Calculated properties

Within r2SCAN+rVV10, a supported magnesium cluster of 6 atoms on uncovered CoSi2(111) (Si-Co-Si trilayer-terminated) (lowest total energy among the structures sampled, no cluster-surface reaction) (remark: this method missed its lab check; a larger cell may hold a lower, longer shape) is found to have a cluster binding energy per atom vs. separated adatoms on the surface (positive = bound) of -0.82 eV, a binding energy of one atom to the rest of the adsorbed cluster, relative to an isolated adatom (positive if bound) of -1.20 eV, an E/atom above the bulk metal of -0.58 eV, an average binding energy per atom of the supported cluster, free-atom reference (positive = bound) of 2.39 eV, a binding energy relative to separate adsorbed clusters of 4 and 2 atoms (positive if bound) of -2.95 eV and a binding energy relative to separate adsorbed clusters of 3 and 3 atoms (positive if bound) of -3.19 eV.